DFT results

* aqueous cleavage of the Hf-O bond of Hf(OH)3-OAl(OH)2(H2O) (a cluster model of doped or mixed HfO2) by water, 3 further explicit waters, in pure water, hydrolysis: r2SCAN-D4/SMD//B3LYP-D4 (remark: this method missed its lab check; the change with temperature is unreliable; the metal has fewer neighbors than in many solids, so may react far more easily than its film; the metal may hold too few waters; ωB97M-V's barriers on metals are below measured ones; forms with a further bridge, which can be much lower, were left out) log10 of the Eyring rate constant per bond (s⁻¹) in pure water at 80 °C 4.6, log10 of the Eyring rate constant per bond (s⁻¹) in pure water at 160 °C 5.9
* ZrO2 in the polar orthorhombic Pca2_1 structure with Al replacing 3.12% and Y replacing 3.12% of the cations, charge-balanced by vacancies on 1.56% of the O sites, stress-free, one quasi-random Zr30AlYO63 cell, uniform polarization reversal with the polar and spacer layers swapping roles: r2SCAN+rVV10 transition-state volume per cation 34.21 Å³, calculated energy gap (at the transition state) 4.16 eV